First-principles data

r2SCAN ΔSCF on r2SCAN+rVV10 geometries run on (-111)-oriented monoclinic HfO2 after surface hydroxylation (2.3 × 10¹⁴ terminal and 2.3 × 10¹⁴ bridging OH groups/cm²), surface Hf atom (bonded to 6 O, and to O of the adsorbate; 1.6 Å below the adsorbate-free surface's top heavy atom) beside the adsorbed product of the step O-H* + O-Ga(OH)2* → (O)2Ga(OH)* + H2O (earlier: GaMe3 binds at O-H and loses Me as CH4, then H2O replaces the grafted group's Me with OH, releasing CH4 (twice)), adsorbed at a surface density of 0.76 × 10¹⁴ per cm² (remark: its lab check passed, but had no case like this; its calibration, in a metal, may not carry over; the product may have lower forms; less sure for a transition metal in a compound) finished: E_B(Hf 4f7/2) (adsorbate-free surface E_vac = 0, calibrated to one experimental line) = 21.61 eV